orthorhombic CuSbSe (Pnma); DFT (r2SCAN); average Bader volume per Cu atom: 16.1 Å^3; average Bader volume per Sb atom: 30.1 Å^3; average Bader volume per Se atom: 28.3 Å^3
hexagonal Ag₆AuPd (P6̄m2); DFT (r2SCAN); average Bader volume per Pd atom: 17.6 Å^3; average Bader volume per Ag atom: 16.5 Å^3; average Bader volume per Au atom: 19.5 Å^3
orthorhombic NiSiTi (Pnma); DFT (r2SCAN); average Bader volume per Ti atom: 9.9 Å^3; average Bader volume per Ni atom: 13.3 Å^3; average Bader volume per Si atom: 15.6 Å^3
tetragonal IrPtRh (P4/nmm); DFT (r2SCAN); average Bader volume per Rh atom: 13.2 Å^3; average Bader volume per Ir atom: 14.4 Å^3; average Bader volume per Pt atom: 15.5 Å^3
monoclinic Ba₅Ir₂ (C2/c); DFT (r2SCAN); average Bader volume per Ba atom: 36.1 Å^3; average Bader volume per Ir atom: 43.1 Å^3
In2Ge2O7 (Fd-3m); DFT (r2SCAN); average Bader volume per In atom: 11.5 Å^3; average Bader volume per Ge atom: 6.0 Å^3; average Bader volume per O atom: 11.5 Å^3
rhombohedral B₄Mn₃O₁₂Y (R3); r2SCAN+U; average Bader volume per Y atom: 12.4 Å^3; average Bader volume per Mn atom: 8.0 Å^3; average Bader volume per B atom: 1.5 Å^3; average Bader volume per O atom: 13.0 Å^3
cubic ordered Cu₄Te₀.₅S₂.₅ (F4̄3m); DFT (r2SCAN); average Bader volume per Cu atom: 13.3 Å^3; average Bader volume per Te atom: 33.2 Å^3; average Bader volume per S atom: 20.2 Å^3
Rh5Ge2As (Pbam); DFT (r2SCAN); average Bader volume per Rh atom: 15.4 Å^3; average Bader volume per Ge atom: 12.5 Å^3; average Bader volume per As atom: 13.2 Å^3
monoclinic CuI₈Mn₃ (C2/m); r2SCAN+U+rVV10; average Bader volume per Cu atom: 13.6 Å^3; average Bader volume per Mn atom: 13.4 Å^3; average Bader volume per I atom: 42.6 Å^3
orthorhombic BrHg₂In (Cmcm); r2SCAN+rVV10; average Bader volume per Hg atom: 27.5 Å^3; average Bader volume per In atom: 24.8 Å^3; average Bader volume per Br atom: 33.3 Å^3
Dy4Ni10Ga21 (C2/m); DFT (r2SCAN); average Bader volume per Dy atom: 15.6 Å^3; average Bader volume per Ni atom: 14.2 Å^3; average Bader volume per Ga atom: 15.3 Å^3
CsTl2CuCl5 (I422); r2SCAN+U+rVV10; average Bader volume per Cs atom: 35.7 Å^3; average Bader volume per Tl atom: 29.0 Å^3; average Bader volume per Cu atom: 13.1 Å^3; average Bader volume per Cl atom: 30.1 Å^3
α′-gallium sesquisulfide (Cc); DFT (r2SCAN); average Bader volume per Ga atom: 12.5 Å^3; average Bader volume per S atom: 28.3 Å^3
tetragonal AuBaSr (I4mm); r2SCAN+rVV10; average Bader volume per Ba atom: 36.3 Å^3; average Bader volume per Sr atom: 34.4 Å^3; average Bader volume per Au atom: 42.4 Å^3
monoclinic K₂S₄UZr (P2/m); DFT (r2SCAN); average Bader volume per K atom: 20.4 Å^3; average Bader volume per U atom: 20.8 Å^3; average Bader volume per Zr atom: 14.3 Å^3; average Bader volume per S atom: 30.1 Å^3
Ca2CuSi (Amm2); DFT (r2SCAN); average Bader volume per Ca atom: 16.1 Å^3; average Bader volume per Cu atom: 29.5 Å^3; average Bader volume per Si atom: 34.8 Å^3
tetragonal BaGe₂P₂ (P4₂mc); DFT (r2SCAN); average Bader volume per Ba atom: 27.2 Å^3; average Bader volume per Ge atom: 20.1 Å^3; average Bader volume per P atom: 28.9 Å^3
tetragonal InRh₆U (P4/mmm); DFT (r2SCAN); average Bader volume per U atom: 16.0 Å^3; average Bader volume per Rh atom: 15.6 Å^3; average Bader volume per In atom: 14.0 Å^3
hexagonal CuLa₃Se₇Sn (P6₃); r2SCAN+rVV10; average Bader volume per La atom: 21.7 Å^3; average Bader volume per Cu atom: 15.1 Å^3; average Bader volume per Sn atom: 19.0 Å^3; average Bader volume per Se atom: 30.7 Å^3
tetragonal Ag₂O₄Zn (I4₁/a); DFT (r2SCAN); average Bader volume per Ag atom: 13.0 Å^3; average Bader volume per Zn atom: 9.6 Å^3; average Bader volume per O atom: 11.3 Å^3
Cs2GaP3O10 (P21/c); DFT (r2SCAN); average Bader volume per Cs atom: 37.4 Å^3; average Bader volume per Ga atom: 6.8 Å^3; average Bader volume per P atom: 2.9 Å^3; average Bader volume per O atom: 16.6 Å^3
hexagonal Al₂Fe₃La (P6/mmm); DFT (r2SCAN); average Bader volume per La atom: 21.7 Å^3; average Bader volume per Fe atom: 18.1 Å^3; average Bader volume per Al atom: 12.5 Å^3
Cr2(PO4)Br (P21/c); r2SCAN+U; average Bader volume per Cr atom: 12.5 Å^3; average Bader volume per P atom: 2.7 Å^3; average Bader volume per O atom: 13.8 Å^3; average Bader volume per Br atom: 33.2 Å^3
full-Heusler AlCo₂Mn; DFT (r2SCAN); average Bader volume per Co atom: 14.8 Å^3; average Bader volume per Mn atom: 10.5 Å^3; average Bader volume per Al atom: 5.3 Å^3
orthorhombic Ni₄TiZn₃ (Pmma); DFT (r2SCAN); average Bader volume per Ti atom: 9.4 Å^3; average Bader volume per Ni atom: 12.9 Å^3; average Bader volume per Zn atom: 11.6 Å^3
SrScS2F (P4/mmm); DFT (r2SCAN); average Bader volume per Sr atom: 19.8 Å^3; average Bader volume per Sc atom: 9.1 Å^3; average Bader volume per S atom: 30.2 Å^3; average Bader volume per F atom: 14.1 Å^3
monoclinic ordered Cs₃AuI₁.₅Br₀.₅ (C2/m); r2SCAN+rVV10; average Bader volume per Cs atom: 41.4 Å^3; average Bader volume per Au atom: 52.4 Å^3; average Bader volume per I atom: 63.0 Å^3; average Bader volume per Br atom: 49.1 Å^3
orthorhombic Nb₂TaW₂ (Cmcm); DFT (r2SCAN); average Bader volume per Ta atom: 15.8 Å^3; average Bader volume per Nb atom: 15.2 Å^3; average Bader volume per W atom: 19.5 Å^3
Ba2InAsO (P21/m); r2SCAN+rVV10; average Bader volume per Ba atom: 28.1 Å^3; average Bader volume per In atom: 31.1 Å^3; average Bader volume per As atom: 38.0 Å^3; average Bader volume per O atom: 17.8 Å^3
hexagonal NTi₂Zn (P6₃/mmc); DFT (r2SCAN); average Bader volume per Ti atom: 10.1 Å^3; average Bader volume per Zn atom: 20.5 Å^3; average Bader volume per N atom: 11.3 Å^3
orthorhombic Cs₂Mo₃O₁₂Th (Pnnm); DFT (r2SCAN); average Bader volume per Cs atom: 37.5 Å^3; average Bader volume per Th atom: 17.2 Å^3; average Bader volume per Mo atom: 10.6 Å^3; average Bader volume per O atom: 17.4 Å^3